At the r2SCAN+rVV10 level, a neutral In atom on Ga's site in pristine GaN(10-10) surface with −3.0% strain applied in the surface plane (1.24 nm² supercell) (remark: this method missed its lab check) shows a segregation energy, 6th atomic layer → first (top) atomic layer (negative = favourable) of -0.46 eV, a ΔE$_{seg}$(L6→L2), negative for favourable segregation of 0.03 eV, an E(layer 3) − E(layer 6) of -0.13 eV and an energy change on moving the atom from the sixth to the fourth layer of -0.01 eV.
At the r2SCAN+rVV10 level, a neutral Si atom on Ga's site in pristine GaN(10-10) surface with +3.0% strain applied in the surface plane (1.40 nm² supercell) (remark: this method missed its lab check; may include the trapping of the dopant's carrier) shows a segregation energy, 6th atomic layer → first (top) atomic layer (negative = favourable) of -0.15 eV, a ΔE$_{seg}$(L6→L2), negative for favourable segregation of -0.93 eV, an E(layer 3) − E(layer 6) of -0.05 eV and an energy change on moving the atom from the sixth to the fourth layer of -0.20 eV.
According to rev-vdW-DF2//r2SCAN+rVV10, a neutral Zn atom on Ga's site in clean mixed-dimer GaP(001)-(2×4) surface (2.36 nm² supercell) (remark: r2SCAN+rVV10 missed its lab check) has a segregation energy, 6th atomic layer → first (top) atomic layer (negative = favourable) of 0.14 eV, a segregation energy from the sixth atomic layer to the second atomic layer (a fourfold site next to one cation) (negative if favourable) of -0.04 eV, a segregation energy from the sixth atomic layer to the second atomic layer (a fourfold site next to two cations) (negative if favourable) of -0.03 eV, a segregation energy from the sixth atomic layer to the second atomic layer (a threefold site next to one cation) (negative if favourable) of -0.27 eV and an energy change on moving the atom from the sixth to the fourth layer of -0.18 eV.
At the HSE06-D3(BJ)//r2SCAN+rVV10 level, a neutral Zn atom on In's site in clean InP(001)-2×4 with mixed dimers (2.77 nm² cell) (remark: r2SCAN+rVV10 missed its lab check) shows a segregation energy, 6th atomic layer → first (top) atomic layer (negative = favourable) of 0.02 eV, a segregation energy from the sixth atomic layer to the second atomic layer (a fourfold site next to two cations) (negative if favourable) of -0.09 eV, a segregation energy from the sixth atomic layer to the second atomic layer (a threefold site next to one cation) (negative if favourable) of -0.31 eV and an energy change on moving the atom from the sixth to the fourth layer of -0.14 eV.
At the r2SCAN+rVV10 level, a neutral C atom on As's site in bare GaAs(110) (1.35 nm² supercell) (remark: this method missed its lab check) shows a segregation energy, 6th atomic layer → first (top) atomic layer (negative = favourable) of 0.14 eV, a ΔE$_{seg}$(L6→L2), negative for favourable segregation of -0.15 eV, an E(layer 3) − E(layer 6) of 0.10 eV and an energy change on moving the atom from the sixth to the fourth layer of -0.04 eV.
According to RPBE//r2SCAN+rVV10, a neutral C atom on Ge's site in Cl-covered Ge(110) (1.36 nm² cell) (remark: r2SCAN+rVV10 missed its lab check; includes the strain of a crowded layer) has a segregation energy, 6th atomic layer → first (top) atomic layer (negative = favourable) of -0.63 eV, a ΔE$_{seg}$(L6→L2), negative for favourable segregation of -0.61 eV, an E(layer 3) − E(layer 6) of -0.20 eV and an energy change on moving the atom from the sixth to the fourth layer of -0.09 eV.
According to HSE06-D3(BJ)//r2SCAN+rVV10, a neutral In atom on Si's site in Cl-covered Si(110) (1.25 nm² cell) (remark: r2SCAN+rVV10 missed its lab check; includes the strain of a crowded layer; its electronic state is in doubt) has a segregation energy, 6th atomic layer → first (top) atomic layer (negative = favourable) of -0.22 eV, a ΔE$_{seg}$(L6→L2), negative for favourable segregation of -0.01 eV, an E(layer 3) − E(layer 6) of -0.06 eV, an energy change on moving the atom from the sixth to the fourth layer of -0.05 eV and a segregation energy from the sixth atomic layer to the top atomic layer, with that site's Cl gone to the gas as ½ Cl2 (negative if favourable) of 0.74 eV.
At the RPBE//r2SCAN+rVV10 level, a neutral Zn atom on Ga's site in bare GaN(10-10) (1.32 nm² supercell) (remark: r2SCAN+rVV10 missed its lab check; a carrier lies partly on the slab's underside) shows a segregation energy, 6th atomic layer → first (top) atomic layer (negative = favourable) of -0.94 eV, a ΔE$_{seg}$(L6→L2), negative for favourable segregation of 0.02 eV, an E(layer 3) − E(layer 6) of -0.29 eV and an energy change on moving the atom from the sixth to the fourth layer of -0.07 eV.
According to RPBE//r2SCAN+rVV10, a neutral S atom on Si's site in H-terminated Si(110) (1.25 nm² supercell) (remark: r2SCAN+rVV10 missed its lab check; includes a rearrangement of the surface) has a segregation energy, 6th atomic layer → first (top) atomic layer (negative = favourable) of -0.50 eV.
At the HSE06-D3(BJ)//r2SCAN+rVV10 level, a neutral Pb atom on Si's site in H-terminated Si(110) (1.25 nm² supercell) (remark: r2SCAN+rVV10 missed its lab check) shows a segregation energy, 6th atomic layer → first (top) atomic layer (negative = favourable) of 0.17 eV, a ΔE$_{seg}$(L6→L2), negative for favourable segregation of -0.09 eV, an E(layer 3) − E(layer 6) of -0.02 eV and an energy change on moving the atom from the sixth to the fourth layer of -0.02 eV.
According to r2SCAN+rVV10, a neutral Si atom on Ge's site in Cl-terminated Ge(110) (1.36 nm² supercell) (remark: this method missed its lab check; includes the strain of a crowded layer) has a segregation energy, 6th atomic layer → first (top) atomic layer (negative = favourable) of -0.44 eV, a ΔE$_{seg}$(L6→L2), negative for favourable segregation of -0.09 eV, an E(layer 3) − E(layer 6) of -0.01 eV and an energy change on moving the atom from the sixth to the fourth layer of 0.00 eV.
At the r2SCAN+rVV10 level, a neutral Sb atom on Si's site in Cl-terminated Si(110) (1.25 nm² supercell) (remark: this method missed its lab check; includes the strain of a crowded layer) shows a segregation energy, 6th atomic layer → first (top) atomic layer (negative = favourable) of -0.02 eV, a ΔE$_{seg}$(L6→L2), negative for favourable segregation of 0.08 eV, an E(layer 3) − E(layer 6) of 0.01 eV, an energy change on moving the atom from the sixth to the fourth layer of -0.04 eV and a segregation energy from the sixth atomic layer to the top atomic layer, with that site's Cl gone to the gas as ½ Cl2 (negative if favourable) of 0.23 eV.
According to RPBE//r2SCAN+rVV10, a neutral C atom on N's site in bare GaN(10-10) (1.32 nm² supercell) (remark: r2SCAN+rVV10 missed its lab check) has a segregation energy, 6th atomic layer → first (top) atomic layer (negative = favourable) of -0.54 eV, a ΔE$_{seg}$(L6→L2), negative for favourable segregation of -0.55 eV, an E(layer 3) − E(layer 6) of -0.24 eV and an energy change on moving the atom from the sixth to the fourth layer of -0.17 eV.
At the r2SCAN+rVV10 level, a neutral Mg atom on Ga's site in pristine GaN(10-10) surface with −3.0% strain applied in the surface plane (1.24 nm² supercell) (remark: this method missed its lab check) shows a segregation energy, 6th atomic layer → first (top) atomic layer (negative = favourable) of -1.22 eV, a ΔE$_{seg}$(L6→L2), negative for favourable segregation of 0.01 eV, an E(layer 3) − E(layer 6) of -0.33 eV and an energy change on moving the atom from the sixth to the fourth layer of -0.05 eV.
At the HSE06-D3(BJ)//r2SCAN+rVV10 level, a neutral O atom on N's site in bare GaN(10-10) (1.32 nm² supercell) (remark: r2SCAN+rVV10 missed its lab check; the reference has a trapped carrier, so it depends on that one's depth) shows a segregation energy, 6th atomic layer → first (top) atomic layer (negative = favourable) of -1.96 eV, a ΔE$_{seg}$(L6→L2), negative for favourable segregation of -0.57 eV and an energy change on moving the atom from the sixth to the fourth layer of -0.20 eV.
At the r2SCAN+rVV10 level, a neutral Sn atom on Ga's site in bare GaN(10-10) (1.32 nm² supercell) (remark: this method missed its lab check; the reference has a trapped carrier, so it depends on that one's depth) shows a segregation energy, 6th atomic layer → first (top) atomic layer (negative = favourable) of -1.83 eV, a ΔE$_{seg}$(L6→L2), negative for favourable segregation of -0.82 eV, an E(layer 3) − E(layer 6) of -0.32 eV and an energy change on moving the atom from the sixth to the fourth layer of -0.28 eV.